Computed values

| Compound | Space group | Theory | Remark | Highest zone-center phonon frequency [cm-1] |
|---|---|---|---|---|
| Y3Rh2Au3 | P-62m | MACE-MPA-0 (machine-learned potential) | without LO-TO splitting | 167 |